{"formula": "VNbC2 (11-20)", "sg": "P-6m2", "case": "5.9 Å slab", "xc": "DFT-r2SCAN", "remark": "doubtful", "workfunction [eV]": 4.01}
{"formula": "Mg3NiF8", "sg": "P2/m", "case": "neutral H_i, vs. pure elements, 24 atoms/cell", "xc": "DFT-r2SCAN", "remark": "doubtful: it includes the strain energy of another functional's geometry", "E_f [eV]": 2.83}
{"formula": "Nb2C", "sg": "P-3m1", "case": "P_C, 1 out of 9", "xc": "DFT-PBE", "density of states within about 0.4 eV of the Fermi energy [states/eV per atom]": 0.513}
{"formula": "CoNiCu", "sg": "P3m1", "case": "(11-20) surface, 6.2 Å film", "xc": "DFT-r2SCAN", "computed band gap [eV]": 0.00}
{"formula": "Ni3Al4", "sg": "C2/m", "xc": "DFT-PBEsol", "lattice parameter a [Å]": 11.29, "b-axis length [Å]": 3.841, "c-axis length [Å]": 4.753, "ρ [g/cm³]": 4.804, "average nearest-neighbour interatomic distance [Å]": 2.393, "angle β between the conventional lattice vectors a and c [°]": 107.8}
{"formula": "TaWS4", "sg": "C2/m", "xc": "PBE+D3(BJ)", "computed band gap [eV]": 0.00}
{"formula": "CsBe2BO3F2", "sg": "R32", "case": "neutral B vacancy, 36-atom cell, from the pure elements", "xc": "rSCAN", "remark": "doubtful: it includes the strain energy of another functional's geometry", "E_f [eV]": 12.19}
{"formula": "CoPdGeSi", "sg": "P4mm", "xc": "DFT-PBE", "lowest q = 0 optical phonon frequency ν_opt (minus sign if imaginary) [cm⁻¹]": 137.8}
{"formula": "Lu2ScTaO7", "sg": "Ama2", "xc": "MACE-MPA-0 (machine-learned potential)", "ΔEf [eV atom⁻¹]": -3.57}
{"formula": "Ni3Sn2Sb2 (001)", "sg": "C2/m", "case": "5.2 Å slab", "xc": "DFT-PBE", "surface energy [J/m2]": 0.41}
{"formula": "GaAl4P5", "sg": "Cm", "case": "neutral Cu interstitial, 30-atom cell, from the pure elements", "xc": "PET-OMat-S (machine-learned potential)", "E_f [eV]": 1.25}
{"formula": "Ga7HgAs8", "sg": "P-4m2", "case": "dopants on mutually distant sites", "xc": "PET-OMat-S (machine-learned potential)", "defect–defect interaction energy (negative if attractive) [eV]": 0.188}